When SrAg2S2 (space group I41/amd) (uniaxial [110] strain of +2%) is calculated with HSE06 hybrid DFT, the avg. transverse strain ε_T is -0.559 %. We ran r2SCAN meta-GGA on TiSiC2 (space group R3m) (uniaxial [0001] strain of +1%) and found that its avg. transverse strain ε_T is -0.203 %. We ran r2SCAN meta-GGA on NiSn (space group P63/mmc) (uniaxial [0001] strain of -1.5%) and found that its avg. transverse strain ε_T is 0.485 %. When CaRhNiSi2 (space group I-4m2) (uniaxial [110] strain of -1.2%) is calculated with r2SCAN meta-GGA, the avg. transverse strain ε_T is 0.343 %. When Be4CdTe5 (space group I-4m2) (uniaxial [001] strain of -0.8%) is calculated with HSE06 hybrid DFT, the avg. transverse strain ε_T is 0.255 %. We ran r2SCAN meta-GGA on Sr2MnO2Cl2 (space group I4/mmm) (uniaxial [001] strain of +1.6%) and found that its avg. transverse strain ε_T is -0.223 %. When rhombohedral Ca3SiO5 (space group R3m) (+1% uniaxial strain along [0001]) is calculated with r2SCAN meta-GGA, the avg. transverse strain ε_T is -0.206 %. We ran HSE06 hybrid DFT on Sr2CoZnO2Se2 (space group P3m1) (uniaxial [11-20] strain of -1.5%) (remark: not the ground state) and found that its avg. transverse strain ε_T is 0.477 %.